Calculated properties

ZrPtBe [Pnma]
functional: r2SCAN, from the optical spectrum
plasma frequency of the Drude term: 3.57 eV

Mg12GaP3N4 [P4/mmm]
functional: r2SCAN, from the optical spectrum
plasma frequency of the Drude term: 2.38 eV

Rb3AgAu3 [Imm2]
functional: r2SCAN, from the optical spectrum
plasma frequency of the Drude term: 2.79 eV

Si13C14P [R3]
functional: r2SCAN, from the optical spectrum
plasma frequency of the Drude term: 3.22 eV

Ta$_{3}$Si$_{2}$ [P4/mbm]
functional: r2SCAN+rVV10, from the optical spectrum
plasma frequency of the Drude term: 4.25 eV

Ti$_{6}$ON [P$\bar{3}$1c]
functional: r2SCAN, from the optical spectrum
plasma frequency of the Drude term: 2.17 eV

BiTiWO6 [R3]
functional: r2SCAN, from the optical spectrum
plasma frequency of the Drude term: 3.31 eV

Mg3TiO4 [Pm-3m]
functional: r2SCAN, from the optical spectrum
plasma frequency of the Drude term: 2.24 eV